Computed values

With r2SCAN on HSE06 geometries, we obtain for the complex formed by boron substituting for gallium and lithium substituting for gallium in wurtzite gallium mononitride (charge -1, spin 1/2, about C1 symmetry, nucleus: Ga with 4 N at 1.94 to 2.00 Å, 3.27 Å from the atom with the most spin) (remark: the isotropic part lacks core polarization; in a test radical the isotropic part was over 25% off the all-electron value) a ⁶⁹Ga isotropic hyperfine coupling of -11.9 MHz and a dipolar hyperfine coupling T(⁶⁹Ga) (A∥ = A<sub>iso</sub> + 2T) of 0.66 MHz.